DFT results

CoZn3 (space group I4/mmm)
functional: DFT (r2SCAN)
Co 3d orbital occupancy per atom: 8.1
Co 3d-band center vs. E_F (occupied states): -1.85 eV
Zn 3d orbital occupancy per atom: 10
Zn 3d-band center vs. E_F (occupied states): -7.73 eV

SrFeP (space group P4/nmm)
functional: r2SCAN+rVV10
magnetic moment: 0.00 Bohr magnetons per atom

SrScAu2Ga2 (space group P-3m1)
functional: DFT (r2SCAN)
volume-specific absorption cross-section σ_abs/V of a small sphere in H₂O (400–700 nm): 16 μm²/μm³
volume-specific absorption cross-section σ_abs/V of a small sphere in H₂O (700–1350 nm): 5.8 μm²/μm³

PbTe2 (space group Pnnm)
functional: r2SCAN+rVV10 shifted to the HSE06 gap
index of refraction for a-polarized light (589 nm): 4.08
RI at 589 nm (along b): 3.05
refractive index for 589 nm light polarised parallel to the c-axis: 3.93

K3LiZr3S8 (space group R-3m)
functional: DFT (r2SCAN)
mean K Bader volume: 21.2 Å³
mean Li Bader volume: 3.7 Å³
mean Zr Bader volume: 12.6 Å³
mean S Bader volume: 31.9 Å³

CrCoP2 (space group Pmn21)
functional: DFT (r2SCAN)
fractional change in magnetic moment per fractional change in volume: 1.63
modulus of hydrostatic compression: 150 GPa

Ca6InGa2 (space group Immm)
functional: DFT (r2SCAN)
formation energy from the elements: -0.40 eV per atom

LaPtCuIn5 (space group Imm2)
functional: DFT (r2SCAN)
C44: 29.9 GPa
C55: 29.5 GPa
C66: 38.9 GPa